r2SCAN+rVV10 gives a (110)-oriented MgNbCo2 surface (space group Fm-3m) (10.6 Å thick film) a density of states within about 0.2 eV of the Fermi energy of 0.625 states/eV per atom, a spin polarization P close to the Fermi level of 24.13 % and a largest on-site spin moment of 1.339 μB.
OFR2 predicts that a neutral Zn-on-Sc antisite (13-fold site) in YSc2Zn (space group P4mm) (32-atom cell, from the pure elements) (remark: doubtful: it includes the strain energy of another functional's geometry) has an energy of formation of 0.22 eV.
rev-vdW-DF2 gives a free-standing 2D crystal of Mo2VS3Se3 (space group Cm) (1 monolayer) a density of states within about 0.2 eV of the Fermi energy of 0.517 states/eV per atom.
optB86b-vdW predicts that a neutral platinum vacancy in Pt3Pd3GeSi2 (space group P3) (periodic cell with 27 atoms) has a density of states within about 0.4 eV of the Fermi energy of 0.249 states/eV per atom.
LDA predicts that Ba5Sr3Ca2Zn2 (space group Imm2) has a ΔEf of 0.00 eV per atom.
r²SCAN gives RuRh4Pt4 (space group I4/mmm) an a-axis length of 8.205 angstrom, a c-axis length of 3.848 angstrom, a density ρ of 16.58 g/cm^3, an average nearest-neighbour interatomic distance of 2.667 angstrom and a closest atom–atom distance of 2.645 angstrom.
r2SCAN+D3(BJ)-ATM gives a (10-11)-oriented Ag3CuIn3 surface (space group P63/mmc) (7.6 Å thick film) a surface energy per unit area of 0.92 J/m^2.
GGA-PBEsol gives a (001)-oriented Ba3Pd4Zn4 surface (space group I-43m) (7.9 Å thick film) a work function of 3.79 eV.
MACE-MPA-0 (machine-learned potential) gives a neutral N vacancy (next to 2 Al, 3 In and 1 Sc) in Sc4In3AlN8 (space group Pm) (32-atom cell, from the pure elements) an energy of formation of 1.59 eV.
HSE predicts that a neutral selenium vacancy in MnBi2Se4 (space group I41/amd) (periodic cell with 28 atoms) has a total spin magnetic moment of the cell of 0.000 μB and a largest on-site spin moment of 4.520 μB.
WC predicts that a (11-20)-oriented KBiSSe surface (space group R3m) (6.2 Å thick film) (remark: doubtful: it includes the strain energy of another functional's geometry) has a surface energy per unit area of 0.59 J/m^2.
HSE predicts that the (110) surface of Ti4Nb3 (space group I4/mmm) (4.6 Å film) has a density of states within about 0.2 eV of the Fermi energy of 0.981 states/eV per atom.